zincblende GaAs, Co-for-Ga substitution (Co$_{\mathrm{Ga}}$), charge -1, spin 3/2, about Td symmetry, nucleus: As with 4 Ga at 2.45 to 2.46 Å, 6.18 Å from the atom with the most spin, mean of 12 alike by HSE06 (remark: the isotropic part lacks core polarization; in a test radical the isotropic part was over 25% off the all-electron value) -> principal ⁷⁵As hyperfine value (smallest in size) 5.56 MHz, principal ⁷⁵As hyperfine value (middle in size) 5.69 MHz, principal ⁷⁵As hyperfine value (largest in size) 8.18 MHz